DFT results

* NbTiSi2 [Pmc21, orthorhombic]: hybrid DFT (HSE06) (remark: doubtful: it includes the strain energy of another functional's geometry) heat of formation -0.8 eV per atom
* ScHf3Zr2 [P-62m]: DFT (LDA) (remark: doubtful: it includes the strain energy of another functional's geometry) heat of formation 0.0 eV per atom
* half-Heusler PdGdSb: hybrid DFT (HSE06) heat of formation -1.3 eV per atom
* MgZn2S2Se [I-4m2]: WC (remark: doubtful: it includes the strain energy of another functional's geometry) heat of formation -1.0 eV per atom